1. IrPtCu (P3m1): r2SCAN density of states N(E) averaged over approximately E_F ± 0.2 eV 1.240 states/eV per atom, average v_F 3.489 10⁵ m/s
2. HfZrGe2Si2 (C2), constrained to the HfTiGe2Si2 lattice: rSCAN density of states N(E) averaged over approximately E_F ± 0.2 eV 0.286 states/eV per atom
3. hcp potassium: r2SCAN (remark: doubtful: the k-mesh, or the interpolation on it, may be too coarse) density of states N(E) averaged over approximately E_F ± 0.2 eV 0.693 states/eV per atom, average v_F 8.565 10⁵ m/s
4. AuAg3 (Cmmm), +3.6% shear strain between [010] and [100]: AM05 density of states N(E) averaged over approximately E_F ± 0.2 eV 0.282 states/eV per atom, E_strain 2.871 meV/atom, shear stress 1.628 GPa